Computed values

PET-OMat-S (machine-learned potential) predicts that the Fe_Sn defect in triclinic BaAg2SnSe3Te in P1 (on 1 of 4 sublattice sites) has a substitution energy of 1.18 eV.